First-principles data

Calculations on monoclinic (P21/c) ZrO2 with Ce on 6.25% of the cation sites (clamped to the polar phase's (001) plane at 0% biaxial strain, in its own lowest orientation, one quasi-random Zr30Ce2O64 cell) with GGA-PBEsol (remark: not checked against measurements) yield a smallest of the three pseudocubic lattice parameters of 5.077 angstrom, a second-longest pseudocubic lattice parameter of 5.274 angstrom and a largest pseudocubic lattice parameter of 5.308 angstrom.
With r²SCAN, we obtain for antipolar orthorhombic (Pbca) HfO2 (clamped to the polar phase's (101) plane at -3% biaxial strain, in its own lowest orientation) (remark: not checked against measurements) a smallest of the three pseudocubic lattice parameters of 4.879 angstrom, a second-longest pseudocubic lattice parameter of 5.048 angstrom and a largest pseudocubic lattice parameter of 5.224 angstrom.
Calculations on antipolar orthorhombic (Pbca) HfO2 doped with 9.38 cat.% Pb, charge-compensated by oxygen vacancies on 4.69% of the O sites (cell and ions relaxed to zero stress, single Hf29Pb3O61 SQS cell) with LDA (remark: not checked against measurements) yield a smallest of the three pseudocubic lattice parameters of 4.982 angstrom, a second-longest pseudocubic lattice parameter of 5.077 angstrom and a largest pseudocubic lattice parameter of 5.213 angstrom.
Calculations on titanium-doped ZrO2, monoclinic P21/c polymorph, 12.5% cation-site doping (Zr28Ti4O64 SQS supercell, one configuration, matched to the polar phase's (001) plane at 0% biaxial strain, own lowest-energy orientation) with r²SCAN (remark: not checked against measurements) yield a smallest of the three pseudocubic lattice parameters of 5.030 angstrom, a second-longest pseudocubic lattice parameter of 5.259 angstrom and a largest pseudocubic lattice parameter of 5.295 angstrom.